DFT results

## Ge3≡Ge• dangling bond near the GeO₂/Ge(001) interface, 0.9 Å into the Ge from interface 1, total charge 0, reaction: Ge• + HF → Ge-F + H
r2SCAN+rVV10 results
remark: one path at one site in one model; a route with other bond changes is lower; may include a change elsewhere in the stack; not checked against measurements
forward activation energy: 1.84 eV

## clean Cu(111), reaction [C2H3O2]* + HfCp(NMe2)3 → NMe2* + [C2H3O2]Hf(C5H5)(NMe2)2* (HfCp(NMe2)3 = (cyclopentadienyl)tris(dimethylamido)hafnium) at a full inhibitor layer of acetic acid (bound by AcOH → C2H3O2* + ½ H2; 6.7 per nm²), less one molecule per cell,, 1.48 nm² periodic slab model
r2SCAN+rVV10 results
remark: not checked against measurements; other bonds change too
reaction energy with the products still adsorbed, referenced to the separated reactants: -0.41 eV

## surface decomposition of SiCl₃F* to SiCl₂F* + Cl* on the Si termination of NbSi₂(101̄2)
RPBE//rev-vdW-DF2 results
remark: the reactant is unbound in this method, so this means little
reaction barrier measured from the adsorbed reactant: 0.74 eV

## wurtzite GaN co-doped with Ca (16.7% of cation sites) and Ti (16.7% of cation sites), (0001) film, -2% biaxial strain, one Ga₃₂Ca₈Ti₈N₄₈ SQS
r²SCAN results
remark: not checked against measurements
a: 3.240 Å
unit-cell edge c: 5.351 Å

## gaseous GeOBr⁺, rearranged, cation of: bromooxogermanium
ωB97M-V//ωB97X-D3(BJ) results
ground-state spin multiplicity (2S + 1): 1

## excess Mo atom in non-crystalline Nb₂O₅, net charge 0, mean of the cells
r²SCAN results
remark: not checked against measurements; a learned potential made the glass
Em for migration 10 Å away from the lowest-energy site: 2.64 eV

## wurtzite-type Al₀.₆₇Sc₀.₃₃N containing 2.08 at.% substitutional phosphorus on an anion basis, cell and ions relaxed to zero stress, one Al₃₂Sc₁₆PN₄₇ SQS cell, single ferroelectric domain
r2SCAN+rVV10 results
remark: this method missed its lab check
piezoelectric modulus d33: 20.1 pm/V
piezoelectric modulus d31: -7.2 pm/V
piezoelectric modulus d15: -2.4 pm/V
thin-film piezoelectric coefficient d33,f along c, substrate-clamped: 11.48 pm/V

## the gas-phase reaction GaH2(tBu) → GaH3 + Me2C=CH2
PBE0-D3(BJ) results
remark: the same calculation in ωB97M-V missed its lab check
enthalpy of activation at 298 K (one step): 128.2 kJ mol⁻¹
single-step entropy of the transition state relative to the reactants at 298 K and 1 bar: -27 J/(mol K)

## NiAl (CsCl prototype), Σ5 (310)[001] symmetric tilt GB, W on Al site, solute on the Al site 1.9 Å away from the interface plane, boundary area of 0.78 nm² per solute atom
r²SCAN results
remark: not checked against measurements
solute binding energy relative to a substitutional site in bulk NiAl, negative if bound: -0.41 eV

## gas-phase dissociative ionization e⁻ + HfMe2 → HfMe⁺ + CH3 + 2 e⁻
r2SCAN-D4//ωB97X-D3(BJ) results
remark: not checked against measurements; the spin-orbit correction may lower a closed shell slightly too much
thermodynamic threshold (T = 0 K): 9.31 eV

## HF/HCl-induced Si–O scission in SiF₃-OSiH₃ (a cluster mimicking SiO₂) in aqueous medium, reactants plus 3 explicit H2O, preformed etchant complex conc. 1 M, associative mechanism
PBE0-D3(BJ)/SMD//B3LYP-D4 results
remark: this method missed its lab check; the change with temperature is unreliable
base-10 logarithm of the per-bond Eyring rate in s⁻¹ at 80 °C and a pre-associated etchant concentration of 1 mol L⁻¹: 4.2

## am-Ga₂O₃, Ga atom (bonded to 5 O; to 4 O without the defect; 3.90 Å from the defect) at an O vacancy (charge 0; the missing O was bonded to 3 Ga; nearest metals Ga at 1.6 Å, Ga at 1.6 Å, Ga at 1.9 Å, Ga at 3.4 Å and Ga at 3.5 Å)
LAK on r2SCAN geometries results
remark: such values missed their lab check; a learned potential made the glass; the sign means little, as η is near 1
⁷¹Ga quadrupole coupling C_Q (eQV_zz/h): 20.7 MHz

## gaseous ZrClBr3, name: tribromochlorozirconium
binary-encounter-Bethe (BEB) theory on Hartree-Fock orbitals with an ωB97M-V threshold results
remark: not checked against measurements; Hartree-Fock's electronic state may differ from DFT's
k_ion (Maxwellian electrons, kBT = 2 eV): 3.2e-16 m³/s
k_ion (Maxwellian electrons, kBT = 3 eV): 3.3e-15 m³/s
k_ion (Maxwellian electrons, kBT = 5 eV): 2.4e-14 m³/s
k_ion (Maxwellian electrons, kBT = 10 eV): 1.3e-13 m³/s

## (101̄0)-oriented wurtzite ZnO with 1.5 HBr/nm² adsorbed on a previously adsorbate-free surface, removal of one surface atom as ZnBr2(g), in-plane supercell area: 1.34 nm2
HSE06//r2SCAN+rVV10 results
remark: not checked against measurements; an upper bound
E_rem, lowest value among the sites found, any ligands sourced from the surface: 3.72 eV

## gas-phase reaction AlMeCl2 + NH3 → AlMeCl(NH2) + HCl
CCSD(T)//PBE0-D3(BJ) results
remark: not checked against measurements
reaction enthalpy change, ΔH_rxn (298 K): 59.6 kJ mol⁻¹

## amorphous In-Ga-Zn oxide (In:Ga:Zn = 5:1:3), In atom (bonded to 5 O; 3.95 Å from the defect) at an O vacancy holding one H (charge +1; as H on metal; the missing O was bonded to 3 In and 1 Zn; nearest metals Zn at 1.6 Å, In at 2.1 Å, In at 2.6 Å, Zn at 3.0 Å and In at 3.0 Å)
r²SCAN results
remark: such values missed their lab check, which had only other elements; a learned potential made the glass
¹¹⁵In nuclear quadrupole coupling constant (C_Q): 218 MHz
EFG tensor asymmetry: 0.83

## TiF₄ + CH₃OH → Ti(CH₃O)F₃ + HF protolysis transition state in the gas phase, on the singlet potential energy surface
ωB97X-D3(BJ) results
length of the forming H–F bond: 1.13 Å
MBO(H···F) for the bond being formed: 0.51

## gaseous TeCl3⁺, singlet, cation of: tellurium trichloride
ωB97X-D3(BJ) results
charge on the Te atom from Hirshfeld population analysis (HPA): 0.81 e
Hirshfeld (stockholder) charge of each Cl atom: 0.06 e

## rock salt Al0.67Sc0.33N with Ca on 2.08% of the cation sites and O on 2.08% of the anion sites, stress-free, one quasi-random Al31Sc16CaN47O cell
r2SCAN+rVV10 results
effective coordination number of N: 5.7
d_mean(N), bond length: 2.098 Å
effective coordination number of O: 5.0
d_mean(O), bond length: 2.116 Å

## α-Al2O3 (R-3c), interstitial C
HSE results
remark: a lower state may be missing; this method missed its lab check on levels
ZPL (h⁺ capture at q = -1): 4.87 eV
Franck–Condon relaxation energy on hole trapping by the -1 charge state: 2.02 eV
average vibrational quantum for hole capture by a center of charge -1: 81 meV
lower bound on the electron–phonon coupling strength (Huang–Rhys S) for hole capture at defect charge -1: 24.8
classical hole capture barrier (q = -1): 1.01 eV
PL peak position for radiative hole capture by the -1 charge state: 2.85 eV

## single Mo adatom on one layer of pseudomorphic Ta on W(110)
r2SCAN+rVV10 results
remark: this method missed its lab check on metal adatoms; the added element's arrangement is assumed
energy of adsorption from the free atom (negative for stable adsorption): -4.244 eV

## Ru(OH)⁺ + OH + 2e⁻ channel in electron ionization of gas-phase Ru(OH)₂
PBE0-D3(BJ)//ωB97X-D3(BJ) results
remark: not checked against measurements
thermodynamic threshold (T = 0 K): 11.56 eV

## Ir(111) slab with a p(2×2) array of O adatoms in threefold fcc positions (¼ monolayer), C atom (in CO; bonded to O, and to Ir of the surface) of reacted COS (split into CO (on Ir) and S (on Ir)), areal coverage of 0.98 per square nanometer
PBEsol ΔSCF on r2SCAN+rVV10 geometries results
remark: not checked against measurements; other products may be lower
C 1s BE shift (adsorbate-free surface WF added, ref. C bound to O and S in COS gas): -3.37 eV

## a shorted capacitor of tetragonal (P4mm) PbTiO3 (001) between Pd(001) electrodes, 16 cation planes thick, ending in TiO2 below and PbO above, fcc Pd strained to fit the film, abrupt single-domain model, polarized away from the top interface
r2SCAN+rVV10 results
remark: not checked against measurements; carriers spilled into the film in r2SCAN+rVV10, so barriers and fields reflect a pinned band edge, not the interface
electric field in the film perpendicular to the interfaces (positive in the polarisation direction): -4.8 MV/cm